First-principles data

r2SCAN meta-GGA run on amorphous In-Ga mixed oxide with a molar In-to-Ga ratio of 3:1, O atom (bonded to 4 In; 2.58 Å from the defect) at an O vacancy with one H 3.7 Å away (charge -1; as H on metal; the missing O was bonded to 2 In and 1 Ga; the metals nearest to the vacant site are In at 2.0 Å, In at 2.0 Å, In at 3.4 Å, In at 3.4 Å and In at 3.5 Å) (remark: such values missed their lab check; a learned potential made the glass; metals trap two of the electrons, and in HSE06 such forms are almost never as stable as charge +1) finished: quadrupole coupling C_Q of ¹⁷O = -1.92 MHz, field-gradient asymmetry η = 0.54
LAK on r2SCAN geometries run on amorphous InGaZnO4 (cooled at 3 K/ps), O atom (bonded to 3 In and 1 Ga; 3.85 Å from the defect) at an O vacancy holding one H (charge -1; as H on metal; the missing O was bonded to 1 In, 1 Ga and 1 Zn; nearest metals Zn at 1.7 Å, In at 2.0 Å, Ga at 2.6 Å, Ga at 3.4 Å and Ga at 3.6 Å) (remark: such values missed their lab check; a learned potential made the glass; metals trap two of the electrons, and in HSE06 such forms are almost never as stable as charge +1) finished: quadrupole coupling C_Q of ¹⁷O = 1.73 MHz
HSE06 on r2SCAN geometries run on amorphous In-Ga-Zn oxide (In:Ga:Zn = 1:4:1), O atom (bonded to 3 Ga at 1.87 to 1.89 Å), defect-free, quenched sample 8 (remark: such values missed their lab check; a learned potential made the glass) finished: quadrupole coupling C_Q of ¹⁷O = 6.17 MHz
LAK on r2SCAN geometries run on a-InGaZnO (In:Ga:Zn = 2:1:3), O atom (bonded to 1 In, 1 Ga and 1 Zn; 2.11 Å from the defect) at interstitial H (charge +1; as a hydroxyl; nearest metals Ga at 2.5 Å, In at 2.5 Å, Ga at 2.8 Å, Zn at 2.9 Å and In at 2.9 Å) (remark: such values missed their lab check; a learned potential made the glass) finished: quadrupole coupling C_Q of ¹⁷O = 4.27 MHz